Si-Si bond cleavage by aqueous HF2⁻ at SiH2-SiH2 in the SiH2(SiH2)3 ring cluster model of amorphous silicon, 3 further explicit waters, etchant at 1 mol/L, associative path | PBE0-D3(BJ)/SMD//B3LYP-D4 (remark: this method missed its lab check; no saddle was found, so a constrained structure stands in for it) | Gibbs energy ΔG at 25 °C of the third TS referenced to the separated reactants (Si–F bond formation accompanied by 2 hydrogen transfers): 49.5 kJ/mol
Si-N cleavage reaction in the SiN_x wet etch by aqueous HF (model cluster Si(OH)F2-NHSiH3), 3 further explicit waters, etchant at 1 mol/L, associative path | ωB97M-V/C-PCM//B3LYP-D4 (remark: this method missed its lab check; no saddle was found, so a constrained structure stands in for it) | TS3 free energy vs. free reactants (Si-N bond rupture, 25 °C): -2.1 kJ/mol